Computed values

CePuCl6 (P-6) was studied in r2SCAN+U, where its nearest neighbours (Pu–Cl) equals 2.90 Å and its nearest neighbours (Ce–Cl) equals 2.92 Å.
Na6NpO6 (R-3) was studied in r2SCAN+U, where its nearest neighbours (Np–O) equals 2.09 Å and its nearest neighbours (Na–O) equals 2.29 Å.
Within r²SCAN, K2CaZn2O4 (C2/m) is found to have a nearest neighbours (Zn–O) of 1.90 Å, a nearest neighbours (Ca–O) of 2.33 Å and a nearest neighbours (K–O) of 2.84 Å.
Within r²SCAN, Ca2Sr (Pmmn) is found to have a nearest neighbours (Ca–Ca) of 3.83 Å and a nearest neighbours (Sr–Ca) of 4.03 Å.